Simulation summary

[r2SCAN meta-GGA] CaPrNi2O6 [P21/m]: formation energy = -2.14 eV/atom
[r2SCAN meta-GGA] NaGaP [C2/m], (001) surface: surface energy = 0.27 J m⁻²